Computed values

At the TPSS level, HfZrMo2N4 (space group P-6m2) (1 + 1 superlattice) shows an electronic DOS in a window of about ±0.4 eV centered on the Fermi energy of 0.281 states/eV per atom.
According to GGA-PBEsol, trigonal CHf2N2Zr (space group P3m1) has an electronic DOS in a window of about ±0.4 eV centered on the Fermi energy of 0.267 states/eV per atom.
According to GGA-PBE, trigonal ordered TaSn0.5Si0.5C2 (space group P3m1) (1 + 1 superlattice) has an electronic DOS in a window of about ±0.4 eV centered on the Fermi energy of 0.326 states/eV per atom.
At the GGA-PBE level, tetragonal ordered Ti3Al0.5In0.5C (space group P4/mmm) (1 + 1 superlattice) shows an electronic DOS in a window of about ±0.4 eV centered on the Fermi energy of 0.690 states/eV per atom.
According to GGA-PBE, hexagonal C2SiTa (space group P63mc) has an electronic DOS in a window of about ±0.4 eV centered on the Fermi energy of 0.340 states/eV per atom.
According to TPSS, monoclinic PdSi4Ti2Zr (space group Pm) has an electronic DOS in a window of about ±0.4 eV centered on the Fermi energy of 0.594 states/eV per atom.
At the PBE+D3(BJ) level, alpha-OSn shows an electronic DOS in a window of about ±0.4 eV centered on the Fermi energy of 0.045 states/eV per atom.
At the LDA level, PdSnTe2 (space group P21/m) shows an electronic DOS in a window of about ±0.4 eV centered on the Fermi energy of 0.432 states/eV per atom.
At the RPBE level, Be2Fe2CoNiSi2 (space group P-4m2) (1 + 1 superlattice) shows an electronic DOS in a window of about ±0.4 eV centered on the Fermi energy of 0.331 states/eV per atom.
At the r2SCAN+SOC level, orthorhombic CNTa2 (space group Pmm2) shows an electronic DOS in a window of about ±0.4 eV centered on the Fermi energy of 0.507 states/eV per atom.
According to GGA-PBE, Be4CuMg (space group F-43m) has an electronic DOS in a window of about ±0.4 eV centered on the Fermi energy of 0.213 states/eV per atom.
According to GGA-PBE, NaAgAuAs (space group Amm2) (1 + 1 superlattice) has an electronic DOS in a window of about ±0.4 eV centered on the Fermi energy of 0.136 states/eV per atom.
According to GGA-PBEsol, tetragonal AgCMn6NZn (space group P4mm) (1 + 1 superlattice) has an electronic DOS in a window of about ±0.4 eV centered on the Fermi energy of 0.873 states/eV per atom, a degree of spin polarisation around E_F of -9.99 % and a maximum local spin moment of 3.073 μB.
According to optB86b-vdW, monoclinic CHf2N3Zr2 (space group C2/m) (2 + 2 superlattice) has an electronic DOS in a window of about ±0.4 eV centered on the Fermi energy of 0.282 states/eV per atom.
According to LDA, orthorhombic B3Fe2Ni (space group Cmcm) (remark: doubtful: the average over energy may be far from the value at the Fermi level itself, and can even change the other way) has an electronic DOS in a window of about ±0.4 eV centered on the Fermi energy of 0.633 states/eV per atom and a degree of spin polarisation around E_F of -21.34 %.
According to r²SCAN, orthorhombic NbReW (space group Cmmm) (1 + 1 superlattice) has an electronic DOS in a window of about ±0.4 eV centered on the Fermi energy of 0.506 states/eV per atom.